Computed values

When monoclinic NbV7B8 in C2 is calculated with r²SCAN+D3(BJ) (remark: doubtful: it includes the strain energy of another functional's geometry), the energy of mixing from VB and NbB in the I41/amd structure is 33.27 meV/atom.